## cubic PTO (space group Pm3̄m, No. 221)
GGA-PBE results
computed direct band gap: 1.661 eV

## MgCdZn₂O₄ (space group P3m1, No. 156)
HSE06@PBE results
computed direct band gap: 1.916 eV

## InGaAl₂N₄ (space group P4̄2m, No. 111), +4.5% biaxial strain in the (100) plane
HSE06@PBE results
computed direct band gap: 2.801 eV

## Pb2SnTiO6 (space group P4mm), -4.5% biaxial strain in the (001) plane
GGA-PBEsol results
computed direct band gap: 1.822 eV